Computed values

With r²SCAN, we obtain for diffusion of fluorine along the Σ3 (111)[1-10] symmetrical tilt grain boundary in face-centered cubic copper (remark: this method missed its lab check) a migration barrier of the pair of substitutional F and a vacancy on Cu sites (along [1-10]) of 0.96 eV, a migration barrier of the pair of substitutional F and a vacancy on Cu sites (along [11-2]) of 0.96 eV, a migration barrier of the interstitial F (along [1-10]) of 0.26 eV and a migration barrier of the interstitial F (along [11-2]) of 0.26 eV.